Calculated properties

yttrium(III) fluoride (YF3) (space group Pm-3m, No. 221) by r²SCAN → shortest Y–F distance 2.18 Å